Calculated properties

When the gas-phase silylation WH2Cp2 + SiH4 → WH2(SiH3)Cp + CpH is calculated with ωB97X-D3(BJ), the ΔSTS (298 K, 1 bar, singlet, step 1 of 2, vs. separated reactants) is -142.9 J/(mol K) and the zero-point part of the activation enthalpy with respect to the separated reactants in step 1 of the 2-step singlet mechanism is 6.2 kJ mol⁻¹.

We ran ωB97X-D3(BJ) on the gas-phase reaction Zr(N(CH3)2)4 + cyclo[OSiH2OSiH2] → Zr(OSiH2OSiH2N(CH3)2)(N(CH3)2)3 (second reactant: a molecular model of a siloxane ring of two Si; surface modeled: silica) and found that its ΔSTS (298 K, 1 bar, singlet, step 2 of 2, vs. separated reactants) is -205.8 J/(mol K) and its zero-point part of the activation enthalpy with respect to the separated reactants in step 2 of the 2-step singlet mechanism is 12.1 kJ mol⁻¹.

When the gas-phase reaction Al(CH3)3 + Si(OH)3(Si(OH)3) → Al(Si(OH)3)(CH3)2 + Si(OH)3(CH3) (second reactant: a molecular model of an oxygen vacancy, which is an Si-Si bond; surface modeled: silica) is calculated with ωB97X-D3(BJ) (remark: another of the model's groups binds in the highest saddle, which may lie too low), the ΔSTS (298 K, 1 bar, singlet, step 1 of 2, vs. separated reactants) is -235.3 J/(mol K) and the zero-point part of the activation enthalpy with respect to the separated reactants in step 1 of the 2-step singlet mechanism is 15.3 kJ mol⁻¹.

We ran ωB97X-D3(BJ) on the gas-phase silylation Pt(CH3)2(cod) + SiH4 → Pt(SiH3)(CH3)(cod) + CH4 (cod: 1,5-cyclooctadiene) and found that its ΔSTS (298 K, 1 bar, singlet, step 2 of 2, vs. separated reactants) is -153.2 J/(mol K) and its zero-point part of the activation enthalpy with respect to the separated reactants in step 2 of the 2-step singlet mechanism is 8.4 kJ mol⁻¹.

When the exchange reaction BCl3(g) + BH3(g) → BHCl2(g) + BH2Cl(g) is calculated with ωB97X-D3(BJ), the ΔSTS (298 K, 1 bar, singlet, step 2 of 2, vs. separated reactants) is -131.5 J/(mol K) and the zero-point part of the activation enthalpy with respect to the separated reactants in step 2 of the 2-step singlet mechanism is 12.1 kJ mol⁻¹.

We ran ωB97X-D3(BJ) on the reaction of PtCl2(CO)2 with Si2H6 to form Pt(SiH3)Cl(CO)2 and SiH3Cl in the gas phase and found that its ΔSTS (298 K, 1 bar, singlet, step 1 of 2, vs. separated reactants) is -169.7 J/(mol K) and its zero-point part of the activation enthalpy with respect to the separated reactants in step 1 of the 2-step singlet mechanism is 6.1 kJ mol⁻¹.

When the formation of RhH2(CH2CHCH2)(CO)2 from Rh(CH2CHCH2)(CO)2 and H2 by gas-phase oxidative addition is calculated with ωB97X-D3(BJ), the ΔSTS (298 K, 1 bar, singlet, step 1 of 2, vs. separated reactants) is -116.7 J/(mol K) and the zero-point part of the activation enthalpy with respect to the separated reactants in step 1 of the 2-step singlet mechanism is 10.1 kJ mol⁻¹.

We ran ωB97X-D3(BJ) on the gas-phase reaction MoO2Br2 + Si(OCH3)(OSiH3)3 → MoO(OSi(OSiH3)3)(CH3O)Br2 (second reactant: a molecular model of a methoxy group; surface modeled: silica) and found that its transition-state entropy at 298 K and 1 bar (relative to the separated reactants, singlet path) is -238.6 J/(mol K) and its zero-point contribution to the transition-state enthalpy (relative to the separated reactants, singlet path) is 6.2 kJ/mol.

When the formation of CoH(SiH3)Cl2 from CoCl2 and SiH4 by gas-phase oxidative addition is calculated with ωB97X-D3(BJ), the transition-state entropy at 298 K and 1 bar (relative to the separated reactants, sextet path) is -99.1 J/(mol K) and the zero-point contribution to the transition-state enthalpy (relative to the separated reactants, sextet path) is -6.0 kJ/mol.

We ran ωB97X-D3(BJ) on the gas-phase addition MoO2Cl2 + HCHO → Mo(HCOO)(OH)Cl2 and found that its ΔSTS (298 K, 1 bar, singlet, step 1 of 2, vs. separated reactants) is -165.9 J/(mol K) and its zero-point part of the activation enthalpy with respect to the separated reactants in step 1 of the 2-step singlet mechanism is 8.7 kJ mol⁻¹.

When the reaction of PtCl2(CO)2 with SiH2Cl2 to form Pt(SiHCl2)Cl(CO)2 and HCl in the gas phase is calculated with ωB97X-D3(BJ), the ΔSTS (298 K, 1 bar, singlet, step 2 of 2, vs. separated reactants) is -163.2 J/(mol K) and the zero-point part of the activation enthalpy with respect to the separated reactants in step 2 of the 2-step singlet mechanism is -4.1 kJ mol⁻¹.

When the gas-phase ligand exchange Ni(CH2CHCH2)Cp + AlI3 → NiCpI + Al(CH2CHCH2)I2 is calculated with ωB97X-D3(BJ) (remark: spin-contaminated), the ΔSTS (298 K, 1 bar, singlet, step 1 of 2, vs. separated reactants) is -190.2 J/(mol K) and the zero-point part of the activation enthalpy with respect to the separated reactants in step 1 of the 2-step singlet mechanism is 1.9 kJ mol⁻¹.

We ran ωB97X-D3(BJ) on the exchange reaction BCl3(g) + AlH(CH3)2(g) → BHCl2(g) + Al(CH3)2Cl(g) and found that its ΔSTS (298 K, 1 bar, singlet, step 2 of 2, vs. separated reactants) is -162.0 J/(mol K) and its zero-point part of the activation enthalpy with respect to the separated reactants in step 2 of the 2-step singlet mechanism is 11.3 kJ mol⁻¹.

When the exchange reaction TiI4(g) + BCl3(g) → TiClI3(g) + BCl2I(g) is calculated with ωB97X-D3(BJ), the ΔSTS (298 K, 1 bar, singlet, step 1 of 2, vs. separated reactants) is -158.4 J/(mol K) and the zero-point part of the activation enthalpy with respect to the separated reactants in step 1 of the 2-step singlet mechanism is 0.1 kJ mol⁻¹.

When the gas-phase silylation Ru(MeCp)2 + SiH4 → Ru(MeCp)(SiH3) + MeCpH (MeCpH: 1-methylcyclopentadiene) is calculated with ωB97X-D3(BJ), the ΔSTS (298 K, 1 bar, singlet, step 2 of 2, vs. separated reactants) is -139.9 J/(mol K) and the zero-point part of the activation enthalpy with respect to the separated reactants in step 2 of the 2-step singlet mechanism is 1.7 kJ mol⁻¹.

When the exchange reaction SiCl4(g) + AlH3(g) → SiHCl3(g) + AlH2Cl(g) is calculated with ωB97X-D3(BJ), the ΔSTS (298 K, 1 bar, singlet, step 2 of 2, vs. separated reactants) is -137.2 J/(mol K) and the zero-point part of the activation enthalpy with respect to the separated reactants in step 2 of the 2-step singlet mechanism is 13.0 kJ mol⁻¹.

We ran ωB97X-D3(BJ) on the homogeneous gas reaction TiBr4 + SiCl2 → Ti(SiBrCl2)Br3 (bond insertion) and found that its transition-state entropy at 298 K and 1 bar (relative to the separated reactants, singlet path) is -163.3 J/(mol K) and its zero-point contribution to the transition-state enthalpy (relative to the separated reactants, singlet path) is 1.9 kJ/mol.

When the gas-phase reaction Si(OCH3)3(CH2CH2CH3) + cyclo[OSiH2OSiH2OSiH2] → Si(OCH3)2(CH2CH2CH3)(OSiH2OSiH2OSiH2OCH3) (second reactant: a molecular model of a siloxane ring of three Si; surface modeled: silica) is calculated with ωB97X-D3(BJ), the ΔSTS (298 K, 1 bar, singlet, step 2 of 2, vs. separated reactants) is -223.3 J/(mol K) and the zero-point part of the activation enthalpy with respect to the separated reactants in step 2 of the 2-step singlet mechanism is 9.9 kJ mol⁻¹.

We ran ωB97X-D3(BJ) on the gas-phase ligand exchange Ir(EtCp)(chd) + Al(CH3)3 → Ir(CH3)(chd) + Al(EtCp)(CH3)2 (chd: 1,3-cyclohexadiene) and found that its ΔSTS (298 K, 1 bar, singlet, step 2 of 2, vs. separated reactants) is -214.9 J/(mol K) and its zero-point part of the activation enthalpy with respect to the separated reactants in step 2 of the 2-step singlet mechanism is 11.5 kJ mol⁻¹.

When the exchange reaction TiF4(g) + Al(CH3)3(g) → Ti(CH3)F3(g) + Al(CH3)2F(g) is calculated with ωB97X-D3(BJ), the ΔSTS (298 K, 1 bar, singlet, step 2 of 2, vs. separated reactants) is -157.3 J/(mol K) and the zero-point part of the activation enthalpy with respect to the separated reactants in step 2 of the 2-step singlet mechanism is 4.8 kJ mol⁻¹.

We ran ωB97X-D3(BJ) on the protolytic elimination of HCl from PtCl2(CO)2 + CH3OH to form Pt(CH3O)Cl(CO)2 in the gas phase and found that its ΔSTS (298 K, 1 bar, singlet, step 1 of 2, vs. separated reactants) is -157.7 J/(mol K) and its zero-point part of the activation enthalpy with respect to the separated reactants in step 1 of the 2-step singlet mechanism is 4.0 kJ mol⁻¹.

We ran ωB97X-D3(BJ) on the gas-phase reaction Hf(CH3O)(MeCp)2(CH3) + cyclo[NHSiH2NHSiH2] → Hf(NHSiH2NHSiH2OCH3)(MeCp)2(CH3) (second reactant: a molecular model of a silazane ring of two Si; surface modeled: silicon nitride) (remark: a structure keeps a stray imaginary mode) and found that its ΔSTS (298 K, 1 bar, singlet, step 2 of 2, vs. separated reactants) is -218.6 J/(mol K) and its zero-point part of the activation enthalpy with respect to the separated reactants in step 2 of the 2-step singlet mechanism is 12.6 kJ mol⁻¹.

When the gas-phase reaction HN(CH3)2 + Si(OH)(OSiH3)3 → H2O + Si(OSiH3)3(N(CH3)2) (second reactant: a molecular model of a lone silanol; surface modeled: silica) is calculated with ωB97X-D3(BJ), the ΔSTS (298 K, 1 bar, singlet, step 1 of 2, vs. separated reactants) is -233.3 J/(mol K) and the zero-point part of the activation enthalpy with respect to the separated reactants in step 1 of the 2-step singlet mechanism is 13.3 kJ mol⁻¹.

When the exchange reaction NbF5(g) + AlH3(g) → NbHF4(g) + AlH2F(g) is calculated with ωB97X-D3(BJ), the ΔSTS (298 K, 1 bar, singlet, step 2 of 2, vs. separated reactants) is -146.0 J/(mol K) and the zero-point part of the activation enthalpy with respect to the separated reactants in step 2 of the 2-step singlet mechanism is 12.6 kJ mol⁻¹.

We ran ωB97X-D3(BJ) on the gas-phase addition of BH3 to OsO4 to form OsH(O)3(BH2O) and found that its ΔSTS (298 K, 1 bar, singlet, step 2 of 2, vs. separated reactants) is -125.6 J/(mol K) and its zero-point part of the activation enthalpy with respect to the separated reactants in step 2 of the 2-step singlet mechanism is 9.4 kJ mol⁻¹.

We ran ωB97X-D3(BJ) on the gas-phase protolysis Pt(MeCp)(CH3)3 + HI → Pt(MeCp)(CH3)2I + CH4 and found that its ΔSTS (298 K, 1 bar, singlet, step 2 of 2, vs. separated reactants) is -158.8 J/(mol K) and its zero-point part of the activation enthalpy with respect to the separated reactants in step 2 of the 2-step singlet mechanism is 15.9 kJ mol⁻¹.